First-principles data

According to r2SCAN meta-GGA, a single B atom inserted into amorphous Ti60Ni40 (ground-state site, average across supercells) (remark: a most stable site has a host atom moved to another place, and a lower one may have been missed; a learned potential made the glass) has a dNN of B of 2.09 Å and a coordination number of B of 8.7.